{"formula": "reaction Rh(acac)* + O* → Rh* + CH3C(O)2CHC(CH3)O* on Rh(111)", "case": "acac: acetylacetonate", "xc": "optB88-vdW//rev-vdW-DF2", "remark": "the same calculation in rev-vdW-DF2 missed its lab check; the saddle is only one stage's, and another may be higher; DFT didn't follow the whole path", "ETS − EIS, with the reactants adsorbed separately as the initial state [eV]": 1.38}
{"formula": "surface reaction CHCHCHCHCCH(ads) + O(ads) → CHCCHCHCCH(ads) + OH(ads) on Mo(111)", "xc": "optB88-vdW//rev-vdW-DF2", "remark": "the same calculation in rev-vdW-DF2 missed its lab check", "ETS − EIS, with the reactants adsorbed separately as the initial state [eV]": 1.43}
{"formula": "cyclo[C(CHC)CH(O)CHCHCHCH]* + O* → cyclo[C(CHC)CH(O)CCHCHCH]* + OH* on Ru(10-15)", "xc": "rev-vdW-DF2", "remark": "this method missed its lab check", "ETS − EIS, with the reactants adsorbed separately as the initial state [eV]": 1.93}
{"formula": "reaction Ir(MeCp)(chd)* + O* → Ir(chd)* + cyclo[C(CH3)(O)CHCHCHCH]* on Ir(111)", "case": "chd: 1,3-cyclohexadiene", "xc": "rev-vdW-DF2", "remark": "this method missed its lab check; the path may rise further; only an estimate, as no saddle converged", "ETS − EIS, with the reactants adsorbed separately as the initial state [eV]": 0.58}